Computed values

Task: estimate the PBEsol result for AgNaSe (P63/mmc).
Answer: softest optical mode frequency at q = 0 (negative if unstable) -25.39 cm-1

Q: What does PBEsol give for PtTi2ScN (I4/mcm)?
A: The softest optical mode frequency at q = 0 (negative if unstable) is 70.04 cm-1, the 300 K lattice-scattering resistivity in the basal plane is 48.85 micro-ohm cm, the phonon-limited resistivity along the c axis at 300 K is 24.65 micro-ohm cm, the electron-phonon coupling parameter is 0.206 and the mean free path of electrons at 300 K is 7.155 nm.